{"formula": "YMgNi", "sg": "Pmma", "xc": "DFT (r2SCAN)", "interband ε2 (0.5 eV)": 102, "interband ε2 (0.75 eV)": 61, "interband ε2 (1 eV)": 33, "interband ε2 (1.25 eV)": 24, "interband ε2 (1.5 eV)": 21, "interband ε2 (2 eV)": 16}
{"formula": "Y2Nb2GeSi", "sg": "P4mm", "xc": "DFT (r2SCAN)", "interband ε2 (0.5 eV)": 24, "interband ε2 (0.75 eV)": 17, "interband ε2 (1 eV)": 15, "interband ε2 (1.25 eV)": 17, "interband ε2 (1.5 eV)": 19, "interband ε2 (2 eV)": 18}
{"formula": "CaZnGa", "sg": "P-6m2", "xc": "DFT (r2SCAN)", "interband ε2 (0.5 eV)": 6.2, "interband ε2 (0.75 eV)": 15, "interband ε2 (1 eV)": 20, "interband ε2 (1.25 eV)": 13, "interband ε2 (1.5 eV)": 22, "interband ε2 (2 eV)": 19}
{"formula": "PtCu7", "sg": "Fm-3m", "xc": "DFT (r2SCAN)", "interband ε2 (3 eV)": 7.6, "interband ε2 (5 eV)": 4.9}
{"formula": "SrCaAgZn", "sg": "F-43m", "xc": "DFT (r2SCAN)", "interband ε2 (0.5 eV)": 57, "interband ε2 (0.75 eV)": 13, "interband ε2 (1 eV)": 6.0, "interband ε2 (1.25 eV)": 4.2, "interband ε2 (1.5 eV)": 3.6, "interband ε2 (2 eV)": 4.0}
{"formula": "LiTi3N4", "sg": "Cmmm", "xc": "DFT (r2SCAN)", "interband ε2 (3 eV)": 8.4, "interband ε2 (5 eV)": 8.8}
{"formula": "DyAsSe", "sg": "Pnma", "xc": "DFT (r2SCAN)", "interband ε2 (3 eV)": 6.5, "interband ε2 (5 eV)": 10}
{"formula": "Ru2Ir3", "sg": "C2/c", "xc": "DFT (r2SCAN)", "interband ε2 (3 eV)": 29, "interband ε2 (5 eV)": 8.2}
{"formula": "YSc2Ga2", "sg": "P4/mbm", "xc": "DFT (r2SCAN)", "interband ε2 (3 eV)": 12, "interband ε2 (5 eV)": 6.9}
{"formula": "Nb5W4Al", "sg": "P4/mmm", "xc": "DFT (r2SCAN)", "interband ε2 (3 eV)": 19, "interband ε2 (5 eV)": 22}
{"formula": "YMgPdPt", "sg": "F-43m", "xc": "DFT (r2SCAN)", "interband ε2 (0.5 eV)": 84, "interband ε2 (0.75 eV)": 60, "interband ε2 (1 eV)": 24, "interband ε2 (1.25 eV)": 13, "interband ε2 (1.5 eV)": 7.5, "interband ε2 (2 eV)": 8.4}
{"formula": "NiPtZn3", "sg": "C2/c", "xc": "DFT (r2SCAN)", "interband ε2 (3 eV)": 10, "interband ε2 (5 eV)": 7.1}
{"formula": "PrCu3Ru4O12", "sg": "Im-3", "xc": "r²SCAN+U", "interband ε2 (3 eV)": 6.5, "interband ε2 (5 eV)": 5.7}
{"formula": "Pd2AgAu3", "sg": "P4/mmm", "xc": "DFT (r2SCAN)", "interband ε2 (0.5 eV)": 51, "interband ε2 (0.75 eV)": 24, "interband ε2 (1 eV)": 21, "interband ε2 (1.25 eV)": 20, "interband ε2 (1.5 eV)": 19, "interband ε2 (2 eV)": 14}
{"formula": "Zr3Ru4Ga", "sg": "P4/mmm", "xc": "DFT (r2SCAN)", "interband ε2 (0.5 eV)": 27, "interband ε2 (0.75 eV)": 13, "interband ε2 (1 eV)": 17, "interband ε2 (1.25 eV)": 23, "interband ε2 (1.5 eV)": 25, "interband ε2 (2 eV)": 22}
{"formula": "ScRhIrZn", "sg": "F-43m", "xc": "DFT (r2SCAN)", "interband ε2 (3 eV)": 12, "interband ε2 (5 eV)": 15}
{"formula": "Zn2GaAl8", "sg": "C2/m", "xc": "DFT (r2SCAN)", "interband ε2 (0.5 eV)": 178, "interband ε2 (0.75 eV)": 79, "interband ε2 (1 eV)": 32, "interband ε2 (1.25 eV)": 20, "interband ε2 (1.5 eV)": 21, "interband ε2 (2 eV)": 36}
{"formula": "Zn2Ga6Sn", "sg": "P4/mmm", "xc": "DFT (r2SCAN)", "interband ε2 (0.5 eV)": 239, "interband ε2 (0.75 eV)": 120, "interband ε2 (1 eV)": 58, "interband ε2 (1.25 eV)": 48, "interband ε2 (1.5 eV)": 42, "interband ε2 (2 eV)": 23}
{"formula": "MgRh4Si6", "sg": "I-42m", "xc": "DFT (r2SCAN)", "interband ε2 (3 eV)": 13, "interband ε2 (5 eV)": 10}
{"formula": "Sc6InGa2", "sg": "Immm", "xc": "DFT (r2SCAN)", "interband ε2 (3 eV)": 8.8, "interband ε2 (5 eV)": 8.0}
{"formula": "LaMgIr4", "sg": "F-43m", "xc": "DFT (r2SCAN)", "interband ε2 (0.5 eV)": 87, "interband ε2 (0.75 eV)": 78, "interband ε2 (1 eV)": 63, "interband ε2 (1.25 eV)": 44, "interband ε2 (1.5 eV)": 48, "interband ε2 (2 eV)": 30}
{"formula": "YAuIn2", "sg": "P4/mmm", "xc": "DFT (r2SCAN)", "interband ε2 (0.5 eV)": 31, "interband ε2 (0.75 eV)": 36, "interband ε2 (1 eV)": 30, "interband ε2 (1.25 eV)": 29, "interband ε2 (1.5 eV)": 33, "interband ε2 (2 eV)": 24}
{"formula": "V3Mo3B4", "sg": "Amm2", "xc": "DFT (r2SCAN)", "interband ε2 (3 eV)": 21, "interband ε2 (5 eV)": 15}
{"formula": "terbium trialuminide (TbAl3)", "sg": "R-3m", "xc": "DFT (r2SCAN)", "interband ε2 (0.5 eV)": 66, "interband ε2 (0.75 eV)": 45, "interband ε2 (1 eV)": 39, "interband ε2 (1.25 eV)": 31, "interband ε2 (1.5 eV)": 30, "interband ε2 (2 eV)": 31}